crystal, space group, system, method, remark, result
CaLa2CoO6, R-3, "Sr substituting for La, 1 in 8", r²SCAN+rVV10, -, average DOS within approximately ±0.4 eV of the Fermi level 0.235 states/eV per atom; spin polarization near the Fermi level -92.11 %; M_tot per cell 5 μB; largest atomic spin magnetic moment 1.236 μB
(11-20) AlGaSe3 surface, "R3c, rhombohedral", 9.7 Å thin film, PBEsol, "doubtful: the cells may differ in a second way, such as a distortion that only some of them made, so their differences needn't come from the stated change", E_surf 0.45 J m-2
MoNb2ZrS8, "P3m1, trigonal", "neutral antisite Mo on the S sublattice (site 4 of 8), 36-atom supercell", HISS, doubtful: a label or description may not fit the structure that was computed, M_tot per cell 1.018 μB; largest atomic spin magnetic moment 2.218 μB
(11-20) CoFe5Mn2 surface, "P-6m2, hexagonal", 4.9 Å thin film, r²SCAN, -, average DOS within approximately ±0.2 eV of the Fermi level 0.640 states/eV per atom; spin polarization near the Fermi level -53.01 %; largest atomic spin magnetic moment 4.228 μB
GaTa4GeC2, "P-6m2, hexagonal", -, SevenNet-l3i5 (machine-learned potential), -, volume per atom 14.4 Å3/atom
Cd2ZnTe3, C2, "Bi substituting for Cd (site 1 of 3), 8.33% Bi", PBEsol, -, calculated largest spacing between adjacent energy levels near the Fermi level 0.931 eV; calculated HOMO-LUMO energy gap ΔEHL 0.000 eV
SnAg2GeTe4, "Fmm2, orthorhombic", "neutral antisite Ag on the Ge sublattice, 32-atom supercell", r²SCAN, -, average DOS within approximately ±0.4 eV of the Fermi level 0.299 states/eV per atom
Hf3Se, Cmcm, "(110) surface, 10.1 Å film", r²SCAN+SOC, doubtful: it includes the strain energy of another functional's geometry, E_surf 1.76 J m-2
Tl2MoNaF6, "Fm-3m, cubic", -, PBEsol, -, calculated largest spacing between adjacent energy levels near the Fermi level 0.733 eV; calculated HOMO-LUMO energy gap ΔEHL 0.733 eV
(100) MoW3 surface, "I4/mmm, tetragonal", 11.1 Å thin film, HSE06, -, work function 4.79 eV
Cd3Mg3Se4Te2, "P3m1, trigonal", "Sb-on-Te substitution (next to 4 Cd), 1 out of 8", r²SCAN+D3(BJ), -, ΔE_sub 1.58 eV
TiTe2 (titanium(IV) telluride), "R-3m, rhombohedral", "neutral Te vacancy, 36-atom supercell", LDA, -, average DOS within approximately ±0.4 eV of the Fermi level 0.557 states/eV per atom
VTaCSe2, P3m1, "sheet, 1 layer", r²SCAN+D3(BJ), -, average DOS within approximately ±0.2 eV of the Fermi level 0.214 states/eV per atom
SrCa4S5, C2/m, "(100) surface, 17.5 Å film", PBEsol, -, ionisation energy 4.43 eV
Al4Cu2Ni3Pt, "P3m1, trigonal", "Ga-on-Al substitution (next to 3 Al, 2 Ni and 3 Pt), 1 out of 16", r²SCAN+SOC, doubtful: it includes the strain energy of another functional's geometry, ΔE_sub 0.43 eV
SnZn6Ag6, "C2/m, monoclinic", "neutral Ag vacancy (site 3 of 3), 26-atom cell, chemical potentials of the pure elements", HSE06, doubtful: it includes the strain energy of another functional's geometry, ΔEf 0.71 eV
(110) PdTa surface, "P4/mmm, tetragonal", 7.9 Å thin film, AM05, -, average DOS within approximately ±0.2 eV of the Fermi level 1.190 states/eV per atom
(100) Ga2InAs2Sb surface, "Imm2, orthorhombic", 6.3 Å thin film, HLE17, -, calculated band gap Eg 0.92 eV
VMoCr2N4, "P-6m2, hexagonal", -, PBEsol, -, B0 371 GPa
BaMnAs2O8, C2/m, -, HSE06, not the ground state, lattice parameter a 8.186 angstrom; b-axis lattice constant 5.324 angstrom; c 7.787 angstrom; ρ_calc 4.613 g/cm³; average nearest-neighbor distance 1.782 angstrom; angle β between the conventional lattice vectors a and c 94.22 deg
TeP2O6Cl2, "P-3, trigonal", -, HSE06+D3, -, CBM effective mass 2.09 m0
In3GaP2Sb2, R3m, -, r²SCAN+D3(BJ)-ATM, -, formation energy -0.26 eV atom⁻¹
(100) Bi4Mg2SrBa surface, "I4mm, tetragonal", 11.6 Å thin film, HSE06, -, calculated band gap Eg 0.00 eV
Ta3W2C5, Immm, "(010) surface, 4.4 Å film", r²SCAN+D3(BJ), -, average DOS within approximately ±0.2 eV of the Fermi level 0.454 states/eV per atom
HgTeCl, -, "neutral Cl vacancy in a sheet, 36-atom cell, chemical potentials of the pure elements", r²SCAN, -, ΔEf 2.59 eV
ReNb17N18, "R3m, rhombohedral", -, HSE06, -, average DOS within approximately ±0.4 eV of the Fermi level 0.100 states/eV per atom
AlGa5N3As3, "P31m, trigonal", "Sn-on-As substitution (next to 1 Al and 3 Ga), 1 out of 9", LDA, -, average DOS within approximately ±0.4 eV of the Fermi level 0.192 states/eV per atom
Ni2Co3Fe3, "Fmmm, orthorhombic", -, AM05, -, average DOS within approximately ±0.4 eV of the Fermi level 1.093 states/eV per atom; spin polarization near the Fermi level -31.60 %; largest atomic spin magnetic moment 2.553 μB
TiMn2Sb, Fm-3m, "Pb substituting for Sb, 1 in 8", r²SCAN, doubtful, average DOS within approximately ±0.4 eV of the Fermi level 0.609 states/eV per atom; spin polarization near the Fermi level -33.46 %; M_tot per cell 37.25 μB; largest atomic spin magnetic moment 2.996 μB
(001) GaKH2 surface, "Cmcm, orthorhombic", 9.0 Å thin film, HISS, -, ionisation energy 3.09 eV
Ge5Si, P21, "Al substituting for Ge (site 2 of 5), 1 in 20", vdW-DF, doubtful: it includes the strain energy of another functional's geometry, ΔE_sub -0.10 eV
FePt4Pd4, I4/mmm, "(110) surface, 11.6 Å film", r²SCAN, -, net magnetic moment μ 0.68 μB per atom